Q: What does DFT (r2SCAN) give for Pd5Si3 (space group #65)?
A: The formation enthalpy is -0.42 eV per atom.